Simulation summary

| crystal | symmetry | theory | remark | frequency of the lowest Γ-point optical mode (negative values denote imaginary frequencies) [cm⁻¹] |
|---|---|---|---|---|
| BiFePbSrO6 | F-43m | PET-OMat-S (machine-learned potential) | not the ground state | -174.0 |